{"formula": "In5P4Sb", "sg": "I-4m2", "case": "-1.5% uniaxial strain along [001]", "xc": "r²SCAN", "average lateral strain [%]": 0.533}
{"formula": "CuInTe2", "sg": "I-42d", "case": "-1.5% uniaxial strain along [001]", "xc": "HSE06", "average lateral strain [%]": 0.555}
{"formula": "Sc2VAsO8", "sg": "I-4", "case": "+1% uniaxial strain along [001]", "xc": "HSE06", "average lateral strain [%]": -0.217}
{"formula": "Al2ScLaO6", "sg": "P-3m1", "case": "uniaxial strain ε = +0.5% along [11-20]", "xc": "r²SCAN", "average lateral strain [%]": -0.182}
{"formula": "Hf2Ni2AlAs", "sg": "I-42d", "case": "-1% uniaxial strain along [001]", "xc": "HSE06", "average lateral strain [%]": 0.259}
{"formula": "Pt2SnS2Se4", "sg": "P3m1", "case": "uniaxial strain ε = -2.4% along [1-100]", "xc": "r²SCAN+D3(BJ)", "average lateral strain [%]": 1.034}
{"formula": "InCd2SbO6", "sg": "R3", "case": "uniaxial strain ε = +2.25% along [0001]", "xc": "HSE06", "average lateral strain [%]": -0.548}
{"formula": "BN", "sg": "P-6m2", "case": "uniaxial strain ε = +1% along [1-100]", "xc": "r²SCAN+rVV10", "average lateral strain [%]": -0.090}
{"formula": "Ga2Sr", "sg": "P6/mmm", "case": "uniaxial strain ε = +3% along [1-100]", "xc": "r²SCAN", "average lateral strain [%]": -0.492}
{"formula": "Ni2Mo2W", "sg": "I4mm", "case": "uniaxial strain ε = -0.8% along [001]", "xc": "r²SCAN", "average lateral strain [%]": 0.223}
{"formula": "laitakarite (Bi4Se3)", "case": "uniaxial strain ε = -2.4% along [0001]", "xc": "r²SCAN+D3(BJ)", "average lateral strain [%]": 0.613}
{"formula": "Li5HCl4", "sg": "I4/mmm", "case": "uniaxial strain ε = +2% along [110]", "xc": "HSE06", "average lateral strain [%]": -0.586}
{"formula": "CuCo3TiTa", "sg": "R3m", "case": "uniaxial strain ε = +2.4% along [0001]", "xc": "r²SCAN", "average lateral strain [%]": -0.633}
{"formula": "Al5CuPtAg", "sg": "P4mm", "case": "uniaxial strain ε = -0.75% along [001]", "xc": "r²SCAN", "average lateral strain [%]": 0.223}
{"formula": "LaFeSi3", "sg": "I4mm", "case": "-1.5% uniaxial strain along [110]", "xc": "r²SCAN", "average lateral strain [%]": 0.343}
{"formula": "Ga2Mo2C", "sg": "P63/mmc", "case": "uniaxial strain ε = +1.6% along [0001]", "xc": "r²SCAN", "average lateral strain [%]": -0.599}
{"formula": "hexagonal LiO", "sg": "P63/mmc", "case": "uniaxial strain ε = +1.5% along [1-100]", "xc": "HSE06", "average lateral strain [%]": -0.285}
{"formula": "RhFeTi4", "sg": "P4/mmm", "case": "uniaxial strain ε = -0.5% along [110]", "xc": "r²SCAN", "average lateral strain [%]": 0.162}
{"formula": "Sb2Ga2SSe5", "sg": "P-3m1", "case": "uniaxial strain ε = +1% along [11-20]", "xc": "r²SCAN+D3(BJ)", "average lateral strain [%]": -0.278}
{"formula": "PdTi5", "sg": "P4/mmm", "case": "uniaxial strain ε = +1.6% along [001]", "xc": "r²SCAN", "average lateral strain [%]": -0.614}
{"formula": "CoTa2", "sg": "I4/mcm", "case": "uniaxial strain ε = +1.6% along [001]", "xc": "r²SCAN", "average lateral strain [%]": -0.428}
{"formula": "Ge2Te3", "sg": "P-31m", "case": "+1% uniaxial strain along [0001]", "xc": "r²SCAN+rVV10", "average lateral strain [%]": -0.139}
{"formula": "Al3Ni2CoRu2", "sg": "R3m", "case": "uniaxial strain ε = +2% along [1-100]", "xc": "PBEsol", "average lateral strain [%]": -0.634}
{"formula": "SnTi2S3Se3", "sg": "P3m1", "case": "uniaxial strain ε = -1% along [1-100]", "xc": "r²SCAN+rVV10", "average lateral strain [%]": 0.243}
{"formula": "GaNiSc", "sg": "P-62m", "case": "uniaxial strain ε = -1.5% along [1-100]", "xc": "r²SCAN", "average lateral strain [%]": 0.533}
{"formula": "GaPd6Ba2As", "sg": "R-3m", "case": "uniaxial strain ε = -0.5% along [0001]", "xc": "r²SCAN", "average lateral strain [%]": 0.170}
{"formula": "NiS2", "sg": "P63mc", "case": "uniaxial strain ε = -1.2% along [11-20]", "xc": "r²SCAN+D3(BJ)", "average lateral strain [%]": 0.406}
{"formula": "SrMgPt4Sn2", "sg": "R-3m", "case": "+1% uniaxial strain along [0001]", "xc": "r²SCAN", "average lateral strain [%]": -0.180}
{"formula": "RuTa", "sg": "P4/mmm", "case": "uniaxial strain ε = +1.5% along [001]", "xc": "r²SCAN", "average lateral strain [%]": -0.554}
{"formula": "Nb11Ti", "sg": "Cmmm", "case": "uniaxial strain ε = -1% along [100]", "xc": "r²SCAN", "average lateral strain [%]": 0.434}
{"formula": "Ga4TeSe3", "sg": "P63mc", "case": "uniaxial strain ε = +1% along [1-100]", "xc": "rev-vdW-DF2", "average lateral strain [%]": -0.218}
{"formula": "rhodochrosite (MnCO3)", "sg": "R-3c", "case": "uniaxial strain ε = -2% along [0001]", "xc": "r²SCAN", "average lateral strain [%]": 0.505}